r2SCAN+rVV10 predicts that In2ZrBr4Cl2 [C2/m] has a mean electron effective mass of 1.60 m_e. r2SCAN+rVV10 gives Ba₂MgSnS₅ [Cmc2₁] a mean electron effective mass of 0.30 m_e.